Calculated properties

SiMe3(NMe2) adsorbed on diamond(100)-(2×1), with one H on each dimer atom, coverage 0.99 per nm², intact
functional: RPBE-D3//r²SCAN+rVV10
remark: not checked against measurements
adsorption energy, defined as E(adsorbate/surface) − E(surface) − E(free adsorbate): -0.51 eV